Simulation summary

At the PBE level, MnFePtNi9 in P3m1 (remark: doubtful: it includes the strain energy of another functional's geometry) shows a formation energy per atom of -0.07 eV/atom. According to WC, LaBiAl2O6 in P-3m1 (remark: doubtful: it includes the strain energy of another functional's geometry) has a formation energy per atom of -2.57 eV/atom. According to PBE, ZrTi3Si4 in Pmmm (remark: doubtful: it includes the strain energy of another functional's geometry) has a formation energy per atom of -0.52 eV/atom. At the SCAN level, InAl2 in No. 164 shows a formation energy per atom of 0.14 eV/atom. At the SevenNet-l3i5 (machine-learned potential) level, Sr2ZnReO6 in No. 225 shows a formation energy per atom of -2.13 eV/atom. At the PBEsol level, a 2D sheet of CoCrO4 shows a formation energy per atom of -1.38 eV/atom. According to PET-OMAD-S (machine-learned potential), HfTa2Nb2C5 in No. 44 has a formation energy per atom of -0.75 eV/atom. At the LDA level, CaZnFe4O8 in No. 160 (remark: doubtful: it includes the strain energy of another functional's geometry) shows a formation energy per atom of -1.87 eV/atom. According to PBEsol, AuInSSe in No. 160 has a formation energy per atom of -0.22 eV/atom. According to revPBE, AgAlSSe in No. 9 (remark: doubtful: it includes the strain energy of another functional's geometry) has a formation energy per atom of -0.65 eV/atom. According to PBE, Y4MnIn in No. 216 has a formation energy per atom of -0.15 eV/atom. At the PET-OMat-S (machine-learned potential) level, CuInSSe in No. 160 shows a formation energy per atom of -0.29 eV/atom.